DFT results

1. Ba2 Hf1 O4 in I4/mmm, No. 139: derived from r2SCAN, and from the RPA on the lowest face (on RPBE's orbitals, with r2SCAN's relaxation) Griffith toughness by the RPA 0.462 MPa √m
2. half-Heusler LiMgP in F-43m, No. 216: derived from r2SCAN+rVV10, and from the RPA on the lowest face (on RPBE's orbitals, with r2SCAN+rVV10's relaxation) Griffith toughness by the RPA 0.449 MPa √m
3. fcc RuH: derived from r2SCAN, and from the RPA on the lowest face (on RPBE's orbitals, with r2SCAN's relaxation) Griffith toughness by the RPA 1.352 MPa √m
4. rock salt SrPo: derived from r2SCAN, and from the RPA on the lowest face (on RPBE's orbitals, with r2SCAN's relaxation) Griffith toughness by the RPA 0.196 MPa √m
5. Mg1 N2 Ti1 in R-3m, No. 166: derived from r2SCAN+rVV10, and from the RPA on the lowest face (on RPBE's orbitals, with r2SCAN+rVV10's relaxation) Griffith toughness by the RPA 1.036 MPa √m
6. Ga1 O4 Sb1 in Cmmm, No. 65: derived from r2SCAN, and from the RPA on the lowest face (on RPBE's orbitals, with r2SCAN's relaxation) Griffith toughness by the RPA 0.612 MPa √m